optPBE-vdW run on MoNi3 [P6_3/mmc, #194], rhenium at the molybdenum position (Re_Mo), 1 out of 6 (remark: doubtful: it includes the strain energy of another functional's geometry) finished: substitution energy = 0.51 eV
r²SCAN run on CaMg2Au2 [I4/mmm], In substituting for Mg, 1 in 10 finished: substitution energy = 0.12 eV
SCAN run on YbBr2 [Pbcn], Lu substituting for Yb, 1 in 8 (remark: doubtful: it includes the strain energy of another functional's geometry) finished: substitution energy = 3.20 eV
vdW-DF2 run on CaPb4S5 [I4/m, #87], aluminum at the lead position (Al_Pb), 1 out of 12 finished: substitution energy = 0.36 eV
GGA-PBEsol run on zeta′-Au5Sn, iridium at the gold position (Ir_Au) (next to 10 Au and 2 Sn), 1 out of 20 (remark: doubtful) finished: substitution energy = 1.08 eV
WC run on Mg2Rh3In [P4/mmm, #123], tin at the indium position (Sn_In), 1 out of 4 (remark: doubtful: it includes the strain energy of another functional's geometry) finished: substitution energy = -0.52 eV
OFR2 run on LaInPo2 [Amm2, #38], thallium at the indium position (Tl_In), 1 out of 6 (remark: doubtful: it includes the strain energy of another functional's geometry) finished: substitution energy = 0.10 eV
N12 run on V3Ga2C [P4132], Si substituting for Ga, 1 in 8 (remark: doubtful: it includes the strain energy of another functional's geometry) finished: substitution energy = -0.33 eV
GGA-PBEsol run on CaMgAgGa [F-43m], Cd substituting for Ag, 1 in 8 finished: substitution energy = -0.10 eV
WC run on Ba3LaSn2O9 [P-3m1, #164], aluminum at the tin position (Al_Sn), 1 out of 4 (remark: doubtful: it includes the strain energy of another functional's geometry) finished: substitution energy = -1.78 eV
GGA-PBEsol run on GaS [R-3m], Mo substituting for S, 1 in 14 (remark: doubtful: it includes the strain energy of another functional's geometry) finished: substitution energy = 5.39 eV
r²SCAN run on NiAs-type aluminum phosphide, magnesium at the aluminum position (Mg_Al), 1 out of 18 finished: substitution energy = 0.16 eV
HSE run on Sr2CoPdN [P4/mmm, #123], potassium at the strontium position (K_Sr), 1 out of 12 finished: substitution energy = 1.68 eV
GGA-PBEsol run on Sc6PtSn2 [P31m, #157], gallium at the tin position (Ga_Sn), 1 out of 12 finished: substitution energy = 0.52 eV
HSE run on La3Ir8In [R3m, #160], germanium at the indium position (Ge_In), 1 out of 4 finished: substitution energy = 0.09 eV
MACE-MPA-0 (machine-learned potential) run on TlSbSe2 [P1, #1], sulfur at the selenium position (S_Se) (site 2 of 4), 1 out of 24 finished: substitution energy = 0.10 eV
HSE run on delta-Al3Ni2, platinum at the aluminum position (Pt_Al) (6-fold site), 1 out of 18 (remark: doubtful: it includes the strain energy of another functional's geometry) finished: substitution energy = 1.43 eV
MS-PBEl run on Pt3Sn2 [Cmcm, #63], cadmium at the tin position (Cd_Sn) (7-fold site), 1 out of 12 (remark: doubtful: it includes the strain energy of another functional's geometry) finished: substitution energy = 1.35 eV
r2SCAN+rVV10 run on ScNiCu [I4mm, #107], platinum at the copper position (Pt_Cu), 1 out of 9 finished: substitution energy = -1.30 eV
GGA-PBEsol run on ZrTe [P-6m2], Ag substituting for Zr, 1 in 18 finished: substitution energy = 2.95 eV
HSE run on Mg4HfSnO8 [F-43m, #216], antimony at the tin position (Sb_Sn), 1 out of 4 (remark: doubtful: it includes the strain energy of another functional's geometry) finished: substitution energy = 1.82 eV
MACE-MPA-0 (machine-learned potential) run on CuFeBr3I [P1, #1], sulfur at the bromine position (S_Br) (site 2 of 3), 1 out of 12 finished: substitution energy = 1.10 eV
DFT-LDA run on GeBi2Te4 [R-3m, #166], sulfur at the tellurium position (S_Te) (3-fold site), 1 out of 16 (remark: doubtful: it includes the strain energy of another functional's geometry) finished: substitution energy = -0.26 eV
MACE-MPA-0 (machine-learned potential) run on gamma-Nb4N3, tantalum at the niobium position (Ta_Nb) (5-fold site), 1 out of 20 finished: substitution energy = -0.06 eV
DFT-LDA run on Sc3InGaN5 [R3m, #160], tin at the indium position (Sn_In), 1 out of 4 (remark: doubtful: it includes the strain energy of another functional's geometry) finished: substitution energy = 0.22 eV
GGA-PBEsol run on Zr2CoZn [P4/mmm, #123], niobium at the zirconium position (Nb_Zr), 1 out of 16 finished: substitution energy = 0.69 eV
SevenNet-0 (machine-learned potential) run on WPt12Al3 [P4/mmm, #123], mercury at the aluminum position (Hg_Al) (site 1 of 2), 1 out of 6 finished: substitution energy = 3.22 eV
r2SCAN+rVV10 run on MnBi2S4 [P-1, #2], antimony at the manganese position (Sb_Mn) (site 2 of 2), 1 out of 4 (remark: not the ground state; doubtful: it includes the strain energy of another functional's geometry) finished: substitution energy = 2.73 eV
SevenNet-l3i5 (machine-learned potential) run on Mg2Zn2STe3 [Pm, #6], phosphorus at the sulfur position (P_S), 1 out of 4 finished: substitution energy = 1.37 eV
PET-OMat-S (machine-learned potential) run on Mg3Pd4In2 [P-3m1, #164], tin at the indium position (Sn_In), 1 out of 8 finished: substitution energy = -0.04 eV
DFT-LDA run on ScRu4Sn3 [I4/mmm], Al substituting for Sn (site 2 of 2), 1 in 12 (remark: doubtful: it includes the strain energy of another functional's geometry) finished: substitution energy = -0.79 eV
PET-OMat-S+D3(BJ) (machine-learned potential) run on 2H-tungsten diselenide, nickel at the tungsten position (Ni_W), 1 out of 18 finished: substitution energy = 2.77 eV